Simulation summary

Q: What does PET-MAD-S 1.6 (machine-learned potential) give for Au₄SnSiBi₄ in Pm ((001)-plane biaxial strain: -0.75%) (remark: without LO-TO splitting)?
A: The highest Γ-point phonon frequency is 330 cm^-1.

Task: estimate the GGA-PBEsol result for PbAg₂SiS₂Se₂ in Fmm2.
Answer: calculated electronic band gap 0.89 eV

Task: estimate the HISS result for intermetallic LaAg₂In in Fm-3m.
Answer: average DOS within approximately ±0.4 eV of the Fermi level 0.334 states/eV per atom

Task: estimate the CHGNet 0.3.0 (machine-learned potential) result for BaVO₂ (barium vanadium oxide) in R-3m (remark: not the ground state).
Answer: bulk modulus 97 GPa

Q: What does optB86b-vdW give for AgTlTe (silver thallium telluride) in Pnma (remark: doubtful: it includes the strain energy of another functional's geometry)?
A: The ΔH_f is -0.18 eV atom⁻¹.
Experimentally, it has a formation enthalpy of -63.6 kJ/mol (298 K, EMF).

Task: estimate the GGA-PBEsol result for RuIr7 in Fm-3m.
Answer: electron-phonon resistivity at 300 K 5.1 μΩ·cm

Q: What does r²SCAN give for SrPdAl3 in I4mm?
A: The lowest ω_opt(Γ) (< 0 if imaginary) is 106.1 cm^-1.

Task: estimate the r²SCAN result for VCoGe in F-43m.
Answer: volume 13.6 A^3/atom

Task: estimate the evGW0@r2SCAN result for AgAlCl3Br in P1.
Answer: calculated minimum direct band gap 6.635 eV

Q: What does SCAN give for diamond cubic tin (under 1 GPa)?
A: The calculated electronic band gap is 0.00 eV.
Experimentally, Sn (α, Fd-3m) at ambient pressure has a band gap of 0.0 eV (0 K).

Q: What does optPBE-vdW give for MgI2 in R-3m (remark: without LO-TO splitting)?
A: The highest Γ-point phonon frequency is 253 cm^-1.

Q: What does G0W0+BSE give for hafnia in Pmn2₁ (remark: doubtful: the k-points may have missed a band edge, or a crossing of bands)?
A: The lowest direct exciton binding energy is 0.637 eV.

Q: What does r²SCAN give for CaFeRuGe₂ (calcium iron ruthenium germanide) in I-4m2?
A: The net magnetization is 0.50 Bohr magnetons per atom.

Task: estimate the PET-OMat-S (machine-learned potential) result for Rh4SiP in R-3m (remark: without LO-TO splitting).
Answer: highest Γ-point phonon frequency 357 cm^-1

Q: What does GGA-PBEsol give for gallium(III) telluride in I4₁md ((001)-plane biaxial strain: -0.75%) (remark: without LO-TO splitting)?
A: The highest Γ-point phonon frequency is 254 cm^-1.

Task: estimate the BEEF-vdW result for NbWC (niobium tungsten carbide) in P3m1.
Answer: average DOS within approximately ±0.2 eV of the Fermi level 0.375 states/eV per atom, mean Fermi speed 6.150 10⁵ m/s, unscreened plasma energy averaged over polarisation directions 5.547 eV, in-plane Drude plasma frequency 5.332 eV, free-carrier plasma energy in the c direction 5.953 eV and ⟨ρλ⟩ (orientational average) 10.73 10⁻¹⁶ Ω m²

Q: What does GGA-PBEsol give for SnHg₂ZnS₄ (tin mercury zinc sulfide) in I-42m?
A: The effective mass of electrons is 0.48 mₑ.

Task: estimate the GGA-PBEsol result for Nb3Ni2 in I4/mmm.
Answer: volume 14.8 A^3/atom

Q: What does r2SCAN+D3(BJ) give for Ta₂NbSnS₈ (tantalum niobium tin sulfide) in Pmm2 (using the Ta₂NbVS₈ cell parameters) (remark: without LO-TO splitting)?
A: The highest Γ-point phonon frequency is 402 cm^-1.

Task: estimate the r²SCAN result for calcium pyroniobate in C2/m (remark: doubtful).
Answer: effective mass of electrons 2.55 mₑ

Task: estimate the BEEF-vdW result for VWS₄ (vanadium tungsten sulfide) in Amm2.
Answer: ΔH_f -0.88 eV atom⁻¹

Q: What does r²SCAN give for SnAl₄SiS₂ in I-4?
A: The volume is 23.2 A^3/atom.

Q: What does HSE12 give for BaMgC₄ (barium magnesium carbide) in Cmmm (using the CaMgC₄ cell parameters)?
A: The calculated electronic band gap is 1.90 eV.

Q: What does GGA-PBEsol give for ZrVCN in R-3m (using the VTiCN cell parameters)?
A: The average DOS within approximately ±0.2 eV of the Fermi level is 0.379 states/eV per atom.

Task: estimate the r2SCAN+rVV10 result for ordered Cd₀.₄Zn₀.₆O in Cm.
Answer: ΔH_f -1.46 eV atom⁻¹

Task: estimate the SevenNet-l3i5 (machine-learned potential) result for Al₂PNbO₈ in Cmmm.
Answer: volume 9.4 A^3/atom

Task: estimate the HSE06 result for intermetallic BaMgCu in P4/nmm (using the BaMgAu cell parameters).
Answer: average DOS within approximately ±0.2 eV of the Fermi level 0.753 states/eV per atom

Task: estimate the r2SCAN+D3(BJ)-ATM result for Ag2ZnSnTe4 in I-42m.
Answer: volume 31.7 A^3/atom

Q: What does HSE06 give for AcLu₃O₆ (actinium lutetium oxide) in Cm?
A: The volume is 14.3 A^3/atom.

Q: What does r²SCAN give for wurtzite-stannite ZnAg₂SiS₄ ((001)-plane biaxial strain: +1%)?
A: The longest center-to-vertex distance in the S coordination polyhedron is 2.592 Å and the lattice strain perpendicular to the (001) planes is -0.767 %.

Q: What does GGA-PBEsol give for Pb₂Zn₂AsP₂Sb in C2?
A: The lowest ω_opt(Γ) (< 0 if imaginary) is 46.07 cm^-1.

Task: estimate the LDA result for AgAlSiS4 in I-4 (remark: without LO-TO splitting).
Answer: highest Γ-point phonon frequency 526 cm^-1